DFT results

When CuNi(TeO3)2 (P21/c) is calculated with r²SCAN+U, the largest altermagnetic band splitting is 0.22 eV, the average AM spin splitting is 0.037 eV and the energy of the lowest non-altermagnetic order relative to the lowest altermagnetic order is 0.0 meV per magnetic atom. We ran r²SCAN+U on CrRbF₄ (P4/mbm, No. 127) and found that its largest altermagnetic band splitting is 0.01 eV and its energy of the lowest non-altermagnetic order relative to the lowest altermagnetic order is -0.1 meV per magnetic atom. We ran r²SCAN+U on CaMnF5 (C2/c) and found that its largest altermagnetic band splitting is 0.01 eV, its average AM spin splitting is 0.004 eV and its energy of the lowest non-altermagnetic order relative to the lowest altermagnetic order is 0.0 meV per magnetic atom. We ran r²SCAN+U on NiTeO₄ (I4₁md, No. 109) and found that its largest altermagnetic band splitting is 0.56 eV and its average AM spin splitting is 0.114 eV. When Mn₂TlF₅ (Imm2, No. 44) is calculated with r²SCAN+U, the largest altermagnetic band splitting is 0.14 eV, the average AM spin splitting is 0.025 eV and the energy of the lowest non-altermagnetic order relative to the lowest altermagnetic order is 5.9 meV per magnetic atom. We ran r²SCAN+rVV10 on MnMgSe₂ (I4̄2d, No. 122) and found that its largest altermagnetic band splitting is 0.06 eV and its energy of the lowest non-altermagnetic order relative to the lowest altermagnetic order is 16.5 meV per magnetic atom. We ran r²SCAN+U on CrMnAsO₆ (P4̄2₁m, No. 113) and found that its largest altermagnetic band splitting is 0.16 eV, its average AM spin splitting is 0.044 eV and its energy of the lowest non-altermagnetic order relative to the lowest altermagnetic order is 16.7 meV per magnetic atom. When rhombohedral bismuth ferrite is calculated with r²SCAN, the largest altermagnetic band splitting is 0.22 eV, the average AM spin splitting is 0.043 eV and the energy of the lowest non-altermagnetic order relative to the lowest altermagnetic order is 74.5 meV per magnetic atom. We ran r²SCAN+U on CrMn₂Cl₆ (Pnnm, No. 58) and found that its largest altermagnetic band splitting is 0.29 eV and its average AM spin splitting is 0.110 eV. When SnCo₂Cu₂S₅ (C2, No. 5) is calculated with r²SCAN, the largest altermagnetic band splitting is 0.24 eV, the average AM spin splitting is 0.046 eV and the energy of the lowest non-altermagnetic order relative to the lowest altermagnetic order is 7.2 meV per magnetic atom. When sodium ferrite (P4₁2₁2, No. 92) is calculated with r²SCAN, the largest altermagnetic band splitting is 0.17 eV, the average AM spin splitting is 0.023 eV and the energy of the lowest non-altermagnetic order relative to the lowest altermagnetic order is 180.5 meV per magnetic atom. We ran r²SCAN+U on orthorhombic neodymium chromite and found that its largest altermagnetic band splitting is 0.09 eV, its average AM spin splitting is 0.017 eV and its energy of the lowest non-altermagnetic order relative to the lowest altermagnetic order is 7.2 meV per magnetic atom. We ran r²SCAN on β-Fe2O(PO4) (I41/amd) and found that its largest altermagnetic band splitting is 0.54 eV, its average AM spin splitting is 0.198 eV and its energy of the lowest non-altermagnetic order relative to the lowest altermagnetic order is 40.0 meV per magnetic atom. We ran r²SCAN on Fe2GeO5 (I41/amd) and found that its largest altermagnetic band splitting is 0.53 eV, its average AM spin splitting is 0.104 eV and its energy of the lowest non-altermagnetic order relative to the lowest altermagnetic order is 2.1 meV per magnetic atom. When lithium cobalt oxide (Pna2₁, No. 33) is calculated with r²SCAN+U, the largest altermagnetic band splitting is 0.10 eV, the average AM spin splitting is 0.024 eV and the energy of the lowest non-altermagnetic order relative to the lowest altermagnetic order is 16.1 meV per magnetic atom. We ran r²SCAN+U on CrWCl6F (P42/mmc) and found that its largest altermagnetic band splitting is 0.12 eV, its average AM spin splitting is 0.028 eV and its energy of the lowest non-altermagnetic order relative to the lowest altermagnetic order is 0.0 meV per magnetic atom. When MnFeF5 (C2221) is calculated with r²SCAN+U, the largest altermagnetic band splitting is 0.22 eV, the average AM spin splitting is 0.082 eV and the energy of the lowest non-altermagnetic order relative to the lowest altermagnetic order is 0.3 meV per magnetic atom. When GdFeO3 (Pnma) is calculated with r²SCAN+U, the largest altermagnetic band splitting is 0.09 eV, the average AM spin splitting is 0.014 eV and the energy of the lowest non-altermagnetic order relative to the lowest altermagnetic order is 32.6 meV per magnetic atom. We ran r²SCAN+rVV10 on PdCu₂Sr₂O₄Cl₂ (I4/mmm, No. 139) and found that its largest altermagnetic band splitting is 0.24 eV, its average AM spin splitting is 0.030 eV and its energy of the lowest non-altermagnetic order relative to the lowest altermagnetic order is 0.7 meV per magnetic atom. When ZnCoGeS4 (I-42m) is calculated with r²SCAN, the largest altermagnetic band splitting is 0.64 eV, the average AM spin splitting is 0.152 eV and the energy of the lowest non-altermagnetic order relative to the lowest altermagnetic order is 0.3 meV per magnetic atom. When NiFeO₅P (C2/c, No. 15) is calculated with r²SCAN+U, the largest altermagnetic band splitting is 0.45 eV and the average AM spin splitting is 0.108 eV. When Mn₂RbAs₂H (I4mm, No. 107) is calculated with r²SCAN, the largest altermagnetic band splitting is 0.84 eV, the average AM spin splitting is 0.278 eV and the energy of the lowest non-altermagnetic order relative to the lowest altermagnetic order is 16.6 meV per magnetic atom. When cobalt trifluoride (Ibam, No. 72) is calculated with r²SCAN+U, the largest altermagnetic band splitting is 0.30 eV, the average AM spin splitting is 0.062 eV and the energy of the lowest non-altermagnetic order relative to the lowest altermagnetic order is 59.1 meV per magnetic atom.